crystal & system & functional & remark & shortest bond length Ga-O [Å] & longest bond length Ga-O [Å] & bond length Ga-N (to the adsorbate) [Å] \\
\hline
a-InGaZnO₄ functionalized with OH at 6.9 groups/nm² & surface Ga atom (bonded to 4 O, and to N of the adsorbate; 0.9 Å below the adsorbate-free surface's top heavy atom; one of 2 alike) beside intact adsorbed Sn(NMe2)4, adsorbed at an areal density of 0.86/nm² & r2SCAN+rVV10 & one small patch, and a learned potential made the glass; the surface is metastable, as it has a lower form; at best metastable, as a reacted form is lower & 1.84 & 1.98 & 2.05 \\